Simulation summary

Q: What does DFT (r2SCAN) give for the (310) face of Fe4Ge in No. 87?
A: The surface formation energy is 2.00 J/m2.

Q: What does DFT (r2SCAN) give for the (001) face of TlCl2 in No. 88?
A: The surface formation energy is 0.10 J/m2.

Q: What does DFT (r2SCAN) give for the (10-17) face of Sc2GeTe in No. 166?
A: The surface formation energy is 0.79 J/m2.

Task: estimate the DFT (r2SCAN) result for the (001) surface of Mg2Cd3TeS4 in I-4m2.
Answer: surface formation energy 0.50 J/m2

Q: What does DFT (r2SCAN) give for the (310) face of Zr3SnC in No. 221?
A: The surface formation energy is 1.60 J/m2.

Task: estimate the r²SCAN+rVV10 result for the (021) face of In4SeS5 in No. 59.
Answer: surface formation energy 0.41 J/m2

Q: What does DFT (r2SCAN) give for the (101) face of Pb4Zr3TiO12 (PZT 75/25) in No. 1?
A: The surface formation energy is 1.03 J/m2.

Task: estimate the DFT (r2SCAN) result for the (010) face of PdGeS in No. 29.
Answer: surface formation energy 0.63 J/m2

Task: estimate the DFT (r2SCAN) result for the (110) surface of K3Tl3Bi2 in Cmcm.
Answer: surface formation energy 0.22 J/m2

Q: What does DFT (r2SCAN) give for the (12-31) face of Sr2Rh12Si7 in No. 174?
A: The surface formation energy is 1.68 J/m2.

Task: estimate the DFT (r2SCAN) result for the (11-23) face of Mg3In2Se6 in No. 146.
Answer: surface formation energy 0.48 J/m2

Q: What does DFT (r2SCAN) give for the (310) surface of Fe13Ga3 in Pm-3m?
A: The surface formation energy is 2.20 J/m2.